Relaxed structures from a DFT study of Hf(NMe2)4 adsorbed on bare NiO(100)

They can include metastable forms and reference structures, such as a clean host or a free molecule. Learned potentials proposed many of the starting structures, and made any amorphous part.

A slab (C8H24HfN4Ni48O48), relaxed in r2SCAN+rVV10 with the first 32 atoms held:
133
Lattice="11.7369 0 0 0 11.7369 0 0 0 28" pbc="T T F"
O 1.479 1.464 5
O 4.413 1.464 5
O 7.348 1.464 5
O 10.282 1.464 5
Ni 0.016 2.931 5.016
Ni 2.951 2.931 5.016
Ni 5.885 2.931 5.016
Ni 8.819 2.931 5.016
O 1.479 4.398 5
O 4.413 4.398 5
O 7.348 4.398 5
O 10.282 4.398 5
Ni 0.016 5.865 5.016
Ni 2.951 5.865 5.016
Ni 5.885 5.865 5.016
Ni 8.819 5.865 5.016
O 1.479 7.332 5
O 4.413 7.332 5
O 7.348 7.332 5
O 10.282 7.332 5
Ni 0.016 8.799 5.016
Ni 2.951 8.799 5.016
Ni 5.885 8.799 5.016
Ni 8.819 8.799 5.016
O 1.479 10.266 5
O 4.413 10.266 5
O 7.348 10.266 5
O 10.282 10.266 5
Ni 0.016 11.733 5.016
Ni 2.951 11.733 5.016
Ni 5.885 11.733 5.016
Ni 8.819 11.733 5.016
Ni 10.27 1.458 7.043
O 8.793 2.943 7.047
Ni 1.47 4.393 7.044
O 11.722 5.871 7.047
O 2.926 8.791 7.048
O 5.877 8.788 7.043
Ni 4.4 10.263 7.028
O 0.008 0.011 7.097
O 2.916 0.008 7.109
O 5.871 0.002 7.05
Ni 1.47 1.455 7.089
Ni 4.38 1.47 7.079
Ni 7.33 1.468 7.053
O 0.013 2.914 7.06
O 2.913 2.915 7.098
O 5.864 2.932 7.058
Ni 4.385 4.389 7.062
Ni 7.327 4.4 7.054
Ni 10.266 4.399 7.051
O 2.932 5.872 7.052
O 5.866 5.864 7.054
O 8.802 5.863 7.058
Ni 1.459 7.334 7.052
Ni 4.4 7.329 7.051
Ni 7.337 7.327 7.052
Ni 10.264 7.336 7.055
O 8.799 8.798 7.053
O 11.732 8.8 7.058
Ni 1.457 10.282 7.079
Ni 7.335 10.264 7.051
Ni 10.275 10.277 7.059
O 8.791 11.732 7.052
O 10.219 1.511 9.049
O 1.404 4.433 9.049
O 4.442 10.206 9.023
Ni 8.776 0.002 9.083
O 4.413 1.461 9.128
O 7.317 1.467 9.122
Ni 5.843 2.94 9.091
Ni 8.763 2.938 9.082
Ni 11.678 2.969 9.071
O 4.401 4.434 9.104
O 7.316 4.401 9.123
O 10.244 4.407 9.116
Ni 2.907 5.874 9.081
Ni 5.849 5.867 9.095
Ni 8.777 5.869 9.098
Ni 11.707 5.883 9.083
O 1.446 7.334 9.123
O 4.387 7.326 9.118
O 7.324 7.325 9.121
O 10.249 7.334 9.123
Ni 2.919 8.78 9.077
Ni 5.87 8.777 9.074
Ni 8.779 8.797 9.095
Ni 11.706 8.804 9.092
O 1.454 10.239 9.13
O 10.214 10.247 9.1
O 7.324 10.264 9.118
Ni 5.867 11.729 9.08
Ni 3.025 11.634 9.218
Ni 2.917 3 9.292
Ni 11.645 11.73 9.288
O 1.44 1.467 9.397
H 5.414 10.937 11.211
H 3.871 9.279 11.262
N 11.582 0.212 11.359
H 9.532 0.773 11.433
H 4.984 0.913 11.411
N 2.672 3.049 11.361
H 2.126 9.591 11.353
N 3.344 11.317 11.371
Hf 1.859 1.033 11.488
H 10.657 2.122 11.481
H 0.689 3.813 11.471
H 1.938 5.044 11.453
H 4.751 2.755 11.603
H 0.305 9.898 11.587
C 3.098 9.918 11.717
C 4.728 11.639 11.716
C 10.512 1.092 11.824
C 1.702 4.037 11.828
H 10.355 10.305 11.846
H 4.202 4.392 11.907
C 3.936 3.335 12.038
C 11.382 10.655 12.013
H 3.141 9.754 12.801
H 4.912 11.535 12.793
H 10.449 1.088 12.918
H 1.684 4.079 12.923
H 3.882 3.119 13.115
H 11.562 10.712 13.097
N 1.734 1.141 13.566
H 0.182 2.576 13.679
H 3.254 11.479 13.989
C 0.822 1.974 14.325
C 2.551 0.396 14.501
H 0.165 1.37 14.971
H 1.365 2.667 14.988
H 3.134 1.065 15.155
H 1.935 11.503 15.163

A slab (C8H24HfN4Ni48O48), relaxed in r2SCAN+rVV10 with the first 32 atoms held:
133
Lattice="11.7369 0 0 0 11.7369 0 0 0 28" pbc="T T F"
O 1.479 1.464 5
O 4.413 1.464 5
O 7.348 1.464 5
O 10.282 1.464 5
Ni 0.016 2.931 5.016
Ni 2.951 2.931 5.016
Ni 5.885 2.931 5.016
Ni 8.819 2.931 5.016
O 1.479 4.398 5
O 4.413 4.398 5
O 7.348 4.398 5
O 10.282 4.398 5
Ni 0.016 5.865 5.016
Ni 2.951 5.865 5.016
Ni 5.885 5.865 5.016
Ni 8.819 5.865 5.016
O 1.479 7.332 5
O 4.413 7.332 5
O 7.348 7.332 5
O 10.282 7.332 5
Ni 0.016 8.799 5.016
Ni 2.951 8.799 5.016
Ni 5.885 8.799 5.016
Ni 8.819 8.799 5.016
O 1.479 10.266 5
O 4.413 10.266 5
O 7.348 10.266 5
O 10.282 10.266 5
Ni 0.016 11.733 5.016
Ni 2.951 11.733 5.016
Ni 5.885 11.733 5.016
Ni 8.819 11.733 5.016
Ni 7.336 1.458 7.043
O 5.86 2.943 7.046
Ni 10.273 4.393 7.045
O 8.789 5.871 7.047
O 2.943 8.788 7.044
O 11.728 8.791 7.049
Ni 1.466 10.264 7.028
O 2.938 0.001 7.051
O 8.81 0.009 7.096
O 11.719 0.007 7.108
Ni 1.446 1.47 7.078
Ni 4.396 1.468 7.052
Ni 10.272 1.454 7.09
O 2.929 2.933 7.058
O 8.816 2.915 7.06
O 11.715 2.915 7.098
Ni 1.451 4.389 7.062
Ni 4.393 4.4 7.054
Ni 7.332 4.399 7.051
O 2.931 5.864 7.055
O 5.868 5.863 7.058
O 11.735 5.872 7.052
Ni 1.466 7.329 7.051
Ni 4.402 7.327 7.052
Ni 7.33 7.337 7.055
Ni 10.262 7.334 7.053
O 5.864 8.797 7.053
O 8.798 8.8 7.059
Ni 4.4 10.265 7.052
Ni 7.34 10.277 7.059
Ni 10.259 10.281 7.079
O 5.856 11.732 7.053
O 7.288 1.513 9.047
O 1.508 10.207 9.024
Ni 5.843 0.005 9.086
O 1.478 1.462 9.123
O 4.382 1.47 9.121
Ni 2.908 2.939 9.091
Ni 5.828 2.94 9.081
Ni 8.745 2.97 9.072
O 1.465 4.432 9.105
O 4.381 4.401 9.123
O 7.31 4.408 9.116
O 10.209 4.434 9.053
Ni 2.914 5.866 9.096
Ni 5.842 5.869 9.098
Ni 8.772 5.883 9.083
Ni 11.712 5.874 9.081
O 1.453 7.326 9.118
O 4.389 7.325 9.121
O 7.314 7.335 9.124
O 10.25 7.333 9.124
Ni 2.936 8.779 9.074
Ni 5.843 8.798 9.095
Ni 8.772 8.802 9.094
Ni 11.724 8.78 9.075
O 7.279 10.246 9.101
O 10.255 10.238 9.133
O 4.389 10.265 9.117
Ni 2.931 11.731 9.082
Ni 0.09 11.635 9.217
Ni 11.717 2.996 9.292
Ni 8.71 11.726 9.287
O 10.237 1.457 9.386
H 11.1 9.47 11.247
H 2.496 11.129 11.169
H 1.13 9.331 11.342
N 8.611 0.204 11.369
H 6.509 0.495 11.388
N 11.457 3.015 11.36
H 10.482 4.91 11.443
N 0.4 11.309 11.368
H 1.918 1.04 11.49
Hf 10.632 1.01 11.483
H 7.454 1.981 11.456
H 9.395 3.541 11.481
H 1.813 2.921 11.621
C 0.259 9.892 11.705
H 9.37 9.992 11.684
H 7.619 10.115 11.726
C 1.753 11.73 11.726
C 7.431 0.944 11.798
C 10.382 3.888 11.831
H 1.107 4.491 11.948
C 8.547 10.627 12.013
C 0.94 3.411 12.057
H 0.192 9.74 12.79
H 1.962 11.563 12.789
H 7.331 0.926 12.89
H 10.358 3.927 12.926
H 0.897 3.171 13.13
H 8.584 10.708 13.108
N 10.5 1.085 13.562
H 8.822 2.37 13.646
H 0.385 11.55 14.005
C 9.497 1.82 14.304
C 11.365 0.413 14.507
H 8.88 1.15 14.925
H 9.953 2.552 14.991
H 0.151 1.125 15.166
H 10.793 11.475 15.165

A slab (C8H24HfN4Ni48O48), relaxed in r2SCAN+rVV10 with the first 32 atoms held:
133
Lattice="11.7369 0 0 0 11.7369 0 0 0 28" pbc="T T F"
O 1.479 1.464 5
O 4.413 1.464 5
O 7.348 1.464 5
O 10.282 1.464 5
Ni 0.016 2.931 5.016
Ni 2.951 2.931 5.016
Ni 5.885 2.931 5.016
Ni 8.819 2.931 5.016
O 1.479 4.398 5
O 4.413 4.398 5
O 7.348 4.398 5
O 10.282 4.398 5
Ni 0.016 5.865 5.016
Ni 2.951 5.865 5.016
Ni 5.885 5.865 5.016
Ni 8.819 5.865 5.016
O 1.479 7.332 5
O 4.413 7.332 5
O 7.348 7.332 5
O 10.282 7.332 5
Ni 0.016 8.799 5.016
Ni 2.951 8.799 5.016
Ni 5.885 8.799 5.016
Ni 8.819 8.799 5.016
O 1.479 10.266 5
O 4.413 10.266 5
O 7.348 10.266 5
O 10.282 10.266 5
Ni 0.016 11.733 5.016
Ni 2.951 11.733 5.016
Ni 5.885 11.733 5.016
Ni 8.819 11.733 5.016
O 5.862 2.937 7.05
Ni 7.327 4.401 7.044
O 5.861 8.794 7.049
Ni 1.467 10.263 7.043
O 8.815 0.016 7.097
O 11.713 0.013 7.069
Ni 1.457 1.472 7.059
Ni 4.397 1.464 7.057
Ni 7.335 1.456 7.057
Ni 10.262 1.465 7.067
O 2.935 2.93 7.062
O 8.819 2.914 7.067
O 11.709 2.912 7.096
Ni 1.456 4.391 7.052
Ni 4.394 4.399 7.056
Ni 10.276 4.391 7.065
O 2.934 5.869 7.05
O 5.864 5.867 7.054
O 8.796 5.865 7.052
O 11.73 5.87 7.06
Ni 1.464 7.329 7.055
Ni 4.398 7.332 7.053
Ni 7.331 7.335 7.056
Ni 10.266 7.332 7.056
O -0.001 8.8 7.052
O 2.932 8.797 7.055
O 8.803 8.795 7.061
Ni 4.402 10.265 7.056
Ni 7.338 10.273 7.051
Ni 10.256 10.274 7.068
O 2.932 11.729 7.05
O 5.857 11.735 7.061
O 1.469 1.415 9.085
O 4.384 1.463 9.121
O 7.299 1.512 9.081
Ni 2.911 2.929 9.112
Ni 5.824 2.937 9.089
Ni 8.711 2.988 9.079
O 1.484 4.438 9.066
O 4.383 4.402 9.119
O 7.295 4.418 9.087
O 10.205 4.41 9.106
Ni 2.918 5.871 9.092
Ni 5.836 5.873 9.095
Ni 8.775 5.887 9.088
Ni 11.716 5.862 9.102
O 1.45 7.332 9.119
O 4.383 7.332 9.119
O 7.316 7.331 9.119
O 10.252 7.332 9.123
Ni 2.922 8.79 9.095
Ni 5.841 8.794 9.092
Ni 8.78 8.799 9.103
Ni 11.721 8.775 9.088
O 1.471 10.246 9.088
O 7.282 10.225 9.065
O 4.383 10.262 9.118
O 10.297 10.253 9.109
Ni 0.049 11.675 9.086
Ni 2.937 11.726 9.09
Ni 5.854 11.734 9.11
Ni 0.06 2.984 9.296
Ni 8.712 11.679 9.296
O 10.256 1.461 9.409
H 2.285 3.288 11.259
H 8.65 4.337 11.262
H 0.127 10.355 11.259
H 6.484 11.374 11.252
N 0.174 3.022 11.352
N 8.594 11.646 11.352
H 7.027 1.318 11.521
Hf 10.25 1.469 11.462
H 1.736 1.609 11.528
H 10.717 4.761 11.476
H 0.729 5.068 11.478
H 8.044 9.6 11.483
H 9.793 9.911 11.481
C 7.243 0.277 11.755
C 1.522 2.65 11.76
C 11.673 4.383 11.829
C 8.835 10.288 11.833
H 7.278 3.847 12.255
C 8.375 3.96 12.25
C 0.394 10.726 12.253
H 1.49 10.845 12.265
N 11.459 0.231 12.545
N 9.039 2.712 12.536
H 7.089 0.116 12.831
H 1.673 2.812 12.837
H 11.675 4.429 12.929
H 8.833 10.244 12.932
H 8.628 4.738 12.988
H 0.141 9.94 12.982
C 0.061 0.699 13.875
C 8.69 2.237 13.861
H 1.15 0.754 14.014
H 9.079 1.228 14.039
H 7.6 2.185 13.994
H 11.403 1.705 14.057
H 9.089 2.894 14.65
H 11.398 0.036 14.658

The free adsorbate (C8H24HfN4), relaxed in r2SCAN+rVV10:
37
C8H24HfN4
Hf 0.007 -0.011 -0.01
C -2.191 -0.456 -1.993
N -1.796 -0.723 -0.624
C -2.825 -1.423 0.11
H -2.381 -1.384 -2.552
H -3.108 0.151 -2.045
H -1.405 0.092 -2.525
H -3.763 -0.848 0.145
H -2.505 -1.603 1.138
H -3.06 -2.395 -0.348
C 1.342 2.538 -1.322
N 0.224 1.909 -0.657
C -0.892 2.818 -0.497
H 1.719 3.403 -0.757
H 2.165 1.831 -1.443
H 1.067 2.904 -2.324
H -1.74 2.312 -0.021
H -1.246 3.207 -1.464
H -0.631 3.685 0.129
C -0.154 1.018 2.938
N 0.076 -0.079 2.025
C 0.461 -1.288 2.725
H -0.429 1.924 2.392
H 0.742 1.249 3.533
H -0.965 0.793 3.647
H 0.654 -2.101 2.018
H 1.374 -1.142 3.322
H -0.327 -1.627 3.415
C 1.449 -2.291 -1.702
N 1.476 -1.188 -0.772
C 2.807 -0.928 -0.262
H 1.806 -3.224 -1.239
H 0.431 -2.463 -2.058
H 2.088 -2.102 -2.577
H 3.228 -1.805 0.254
H 3.508 -0.648 -1.062
H 2.793 -0.104 0.463
